{"formula": "spinel CdIn2S4", "case": "gap: G0W0, wavelength: 480, thickness: 500", "expt.": "electronic permittivity 6.5", "xc": "r2SCAN+rVV10 with independent particles and G0W0's gap", "spread of the absorption onset energy E_onset between polarisations [eV]": 0.00, "abs. coeff. (480 nm) [per μm]": 0.00, "theoretical maximum solar cell efficiency for a film 500 nm thick [%]": 5.7, "ε_∞ (IPA)": 6.03}
{"formula": "rhombohedral Ba2BrP", "sg": "R-3m", "case": "gap: G0W0, wavelength: 450, thickness: 500", "xc": "r2SCAN+rVV10 with independent particles and G0W0's gap", "spread of the absorption onset energy E_onset between polarisations [eV]": 0.08, "abs. coeff. (450 nm) [per μm]": 8.87, "theoretical maximum solar cell efficiency for a film 500 nm thick [%]": 15.8, "ε_∞ (IPA)": 5.00}
{"formula": "monoclinic BaN9PSi5", "sg": "Cm", "case": "gap: G0W0, wavelength: 589, thickness: 500", "xc": "r2SCAN with independent particles and G0W0's gap", "spread of the absorption onset energy E_onset between polarisations [eV]": 0.30, "abs. coeff. (589 nm) [per μm]": 0.00, "ε_∞ (IPA)": 3.80, "Abbe's number": 53.2}
{"formula": "orthorhombic LaN3W", "sg": "Pna2_1", "case": "gap: G0W0, wavelength: 589, thickness: 500", "xc": "r2SCAN with independent particles and G0W0's gap", "spread of the absorption onset energy E_onset between polarisations [eV]": 0.34, "abs. coeff. (589 nm) [per μm]": 2.76, "theoretical maximum solar cell efficiency for a film 500 nm thick [%]": 24.2, "ε_∞ (IPA)": 10.98}